First-principles data

With r2SCAN+U, we obtain for KBa2CoO4 (No. 15) an average volume per atom of 18.6 A^3/atom.

With r²SCAN, we obtain for Co3Ni2Rh (No. 189) a calculated density of 9.76 g/cm3, a cohesive energy (E_coh) of 4.84 eV atom⁻¹ and a N(EF) of 0.45 per eV per atom.

Calculations on LiSrAlF6 (LiSAF) (No. 216) with the Bethe-Salpeter equation (on r2SCAN's bands) yield a Bethe-Salpeter binding energy Eb of the first singlet exciton of 1.731 eV, an energy of the first bright exciton relative to the lowest singlet exciton of 539 meV, a first bright exciton's total oscillator strength of 17.86 per nm³, a first bright exciton's oscillator strength in its most strongly absorbed polarisation of 17.9 per nm³ and a singlet–triplet energy gap ΔEST of 263.5 meV.

With GGA-PBE, we obtain for HfAuGa (F-43m) an average volume per atom of 20.6 A^3/atom.

Calculations on Lu2CuRuO6 (P21/c) with r²SCAN yield an enthalpy of formation of -2.40 eV atom⁻¹.

Calculations on LiZn2AlS4 (No. 111) with r²SCAN yield a calculated direct gap Eg^dir of 3.36 eV.

Calculations on NaZnBi (P63mc) with r²SCAN yield a bulk modulus B0 of 39 GPa.

Calculations on CsNO2 (cesium nitrite) (No. 8) with r2SCAN+rVV10 yield a bulk modulus B0 of 11 GPa.

Calculations on Mg2NiRh4PtB2 (No. 127) with r²SCAN yield a calculated density of 9.64 g/cm3, a decomposition energy ΔEd (compound minus competing phases) of 41 meV per atom, a cohesive energy (E_coh) of 5.28 eV atom⁻¹ and a N(EF) of 0.34 per eV per atom.

Calculations on Nb6Fe16Al4Si3 (No. 139) (double counting: fixed, kelvin: 600) with PBEsol+DMFT at 600 K with a fixed double counting yield a magnetic-ion character at the poorer band edge in DMFT, set to 0 if gapless or if a wide band determines the gap of 0.0 %.

Calculations on Zr2BeP2 (P63/mmc) with r²SCAN yield a calculated density of 5.40 g/cm3, a cohesive energy (E_coh) of 5.54 eV atom⁻¹ and a N(EF) of 0.238 per eV per atom.

Calculations on Li2BeOF2 (Cmc21) with PBE0 yield a calculated direct gap Eg^dir of 8.55 eV, a calculated density of 2.39 g/cm3 and a decomposition energy ΔEd (compound minus competing phases) of 104 meV per atom.

Calculations on KAs4O6Cl (No. 191) with GGA-PBE yield a calculated density of 3.44 g/cm3, a decomposition energy ΔEd (compound minus competing phases) of -3 meV per atom and a cohesive energy (E_coh) of 4.08 eV atom⁻¹.

With r²SCAN, we obtain for LaUO4 (No. 141) an average volume per atom of 13.8 A^3/atom.

Calculations on V2WOs (No. 225) with r²SCAN yield a calculated density of 14.19 g/cm3, a cohesive energy (E_coh) of 6.66 eV atom⁻¹ and a N(EF) of 0.46 per eV per atom.

With r2SCANh, we obtain for NaMnH3 (No. 123) a net magnetic moment μ of 0.00 μ_B/atom.